## MgCdZr6 (Cmmm)
r2SCAN meta-GGA results
bulk modulus: 89 GPa

## ScTiPd2 (P4/mmm)
PET-OMat-S (machine-learned potential) results
bulk modulus: 121 GPa

## Co4Cu (R-3m)
DFT (PBEsol) results
bulk modulus: 223 GPa

## Ac2La4O8IBr (I4/mmm)
SevenNet-l3i5 (machine-learned potential) results
bulk modulus: 60 GPa

## BaMgO2 (Pnma)
DFT (PBEsol) results
bulk modulus: 94 GPa

## W3Mo2Si10 (I4/mmm)
DFT (PBEsol) results
bulk modulus: 227 GPa

## HfTi3Rh4Si4 (Pm)
r2SCAN meta-GGA results
bulk modulus: 201 GPa

## Y2CoZn (Fm-3m)
DFT (PBEsol) results
bulk modulus: 84 GPa